{"compound": "β-ZrF4(100) with one added ZrF4 unit", "system": "reaction Zr(OCH3)3* + F* + CH3OH(g) → Zr(OCH3)4* + HF(g) at the added Zr atom (originally bonded to 6 F), 1.54 nm² surface cell", "method": "RPBE//r2SCAN+rVV10", "remark": "not checked against measurements", "reaction energy of the ligand's uptake [eV]": 0.48}
{"compound": "amorphous-phase ZrF4", "system": "reaction ZrI3* + F* + SiI4(g) → ZrI4* + SiFI3(g) at a top Zr atom (originally bonded to 6 F), 1.39 nm² surface cell", "method": "r2SCAN+rVV10", "remark": "not checked against measurements; one site of one small amorphous model", "reaction energy of the ligand's uptake [eV]": 0.38}
{"compound": "(01-12) surface of α-AlF3 at its hexacoordinate site", "system": "reaction Al(Me2amd)2* + F* + H(Me2amd)(g) → Al(Me2amd)3* + HF(g) (Me2amd = N,N'-dimethylacetamidinate) at a top Al atom (originally bonded to 6 F), 1.92 nm² surface cell", "method": "ωB97M-V//r2SCAN+rVV10", "remark": "not checked against measurements; a state may be metastable", "reaction energy of the ligand's uptake [eV]": 1.23}
{"compound": "anatase TiO2(101) covered with 10.3 F per nm²", "system": "reaction Ti* + F* + H(Me2amd)(g) → Ti(Me2amd)* + HF(g) (Me2amd = N,N'-dimethylacetamidinate) at a top Ti atom (originally bonded to 4 O and 2 F), 1.16 nm² surface cell", "method": "r2SCAN+rVV10", "remark": "not checked against measurements", "reaction energy of the ligand's uptake [eV]": 0.25}